Computed values

compound, symmetry, system, observed, method, remark, result
ZrTaAlC, "P6₃mc, #186", "O-for-C substitution, x_O = 12.5%", -, HSE12s, -, density of states within about 0.4 eV of the Fermi level 0.276 states/eV per atom
La₅Ag, "P4/mmm, #123", "Cd-for-Ag substitution, 1 of 4 replaced", -, OFR2, doubtful: it includes the strain energy of another functional's geometry, substitution energy -0.15 eV
ZrSn₃S₇Se, "Pm, #6", -, -, HISS, -, calculated smallest direct gap 1.989 eV
W₃Cr, "Fm3̄m, #225", "(110) slab, 8.7 Å thin film", -, SCAN+rVV10, doubtful, density of states within about 0.2 eV of the Fermi level 0.893 states/eV per atom
Pb3S2Se, Immm, "(010) surface, 12.0 Å film", -, LDA, -, electron affinity 3.60 eV
Li2O, Pnma, "(010) surface, 9.3 Å film", bulk Li2O (Fm-3m): band gap 8.0 eV (single crystal), LDA, -, calculated band gap 2.81 eV
Zr₃Co₂PtAl₃, "P6̄2m, #189", "(101̄0) slab, 12.0 Å thin film", -, HSE03, -, calculated band gap 0.00 eV
La₂NiS, "Cmcm, #63", -, -, PBEsol, -, elastic Debye temperature 233.6 K
Ti2Sn3SSe9, Cm, -, -, HSE06+D3(BJ), -, calculated band gap 0.00 eV
Ba₂YS₃, -, "thin (101̄0)-oriented layer, approximately 14 Å thick, indexed in the ordered unit cell, with Sr on the outermost Ba sites", -, r2SCAN, -, work function 3.09 eV
Ga3Al2PSb4, R3m, -, -, r2SCAN, -, formation energy -0.25 eV per atom
Rh₃Ni₃Cu₂Al₈, "P4/mmm, #123", "neutral Cu-on-Rh antisite (site 1 of 3), 32-atom supercell", -, AM05, -, density of states within about 0.4 eV of the Fermi level 0.350 states/eV per atom
Sr₂IrGa₂, "C2/m, #12", "(010) slab, 4.3 Å thin film", -, PBEsol, -, surface energy 0.71 J/m²
cerium bromide (CeBr₃), "P6₃/m, #176", "(0001) slab, 12.9 Å thin film", -, PBEsol, -, largest spin moment on one atom 1.046 μB
Ca₃W₂N₆, "I4/mmm, #139", -, -, r2SCAN, -, volume 13.5 Å³ per atom
discandium carbide (Sc₂C), "P3̄m1, #164", "B-for-C substitution, 1 of 9 replaced", -, TM, doubtful: it includes the strain energy of another functional's geometry, substitution energy 1.49 eV
NbNiB₂, "Pnma, #62", "(001) slab, 8.1 Å thin film", -, HSE06, doubtful: it includes the strain energy of another functional's geometry, surface energy 3.19 J/m²
Hf₂TiNi₂, "Immm, #71", "(001) slab, 4.2 Å thin film", -, PBEsol, -, work function 3.46 eV
OsBiSe, "P2₁/c, #14", "(010) slab, 9.6 Å thin film", -, SevenNet-l3i5 (machine-learned potential), -, surface energy 0.70 J/m²
La₆Rh₂CoPt, "R3, #146", "neutral Rh vacancy (next to 1 Co and 6 La), 30-atom supercell", -, r2SCAN, -, density of states within about 0.4 eV of the Fermi level 0.779 states/eV per atom
RbYTlInI₆, "R3, #146", -, -, r2SCAN, doubtful, lattice constant c 22.52 Å
ZrZn₃, "P6₃/mmc, #194", "(0001) slab, 8.6 Å thin film", -, HSE06, -, calculated band gap 0.00 eV
Mg₃In, "P6₃/mmc, #194", -, -, SevenNet-0 (machine-learned potential), -, formation energy -0.08 eV per atom
MgTi2Pt2, P4/mbm, "(101) surface, 9.6 Å film", -, MACE-MPA-0 (machine-learned potential), "doubtful: the cells may differ in a second way, such as a distortion that only some of them made, so their differences needn't come from the stated change", surface energy 1.56 J/m²
Ta₂Mo₂S₃Se₅, "P3m1, #156", "neutral Ta vacancy (next to 3 S and 3 Se), 36-atom simulation cell, with respect to the elemental phases", -, optB88-vdW, doubtful: it includes the strain energy of another functional's geometry, formation energy 3.80 eV
PdNi2Sn4, C2/m, "(110) surface, 3.9 Å film", -, r2SCAN+rVV10, doubtful: it includes the strain energy of another functional's geometry, surface energy 1.27 J/m²
Cd₃HgS₂Se₂, "R3m, #160", "(112̄0) slab, 10.5 Å thin film", -, r2SCAN, -, electron affinity 4.54 eV
NbW₃Se₄Te₄, "P3m1, #156", "Bi-for-W substitution (site 2 of 3), 1 of 9 replaced", -, r2SCAN+rVV10, -, lattice constant a 3.527 Å; lattice constant c 27.00 Å; mean distance from the doped site to its 6 nearest neighbours 2.930 Å; change in volume per atom 3.635 %
Np₄SO₃, "Pm3̄m, #221", -, -, r2SCAN, -, net magnetic moment 2.16 μB per atom
La₃Pt₂Cu₂Ge₄, "Immm, #71", -, -, PBEsol, -, density of states within about 0.4 eV of the Fermi level 0.641 states/eV per atom
Ta₂RuSi₂, "C2/m, #12", "Ag-for-Ru substitution, 1 of 6 replaced", -, PET-OMat-S+D3(BJ) (machine-learned potential), -, substitution energy 2.66 eV
Hf₂Te₃Se₃, "Pm, #6", -, -, rVV10, -, density 7.416 g/cm³; mean distance to the nearest neighbour 2.759 Å; lattice constant a 5.706 Å; lattice constant b 3.839 Å; lattice constant c 10.01 Å; β of the conventional cell 94.54 °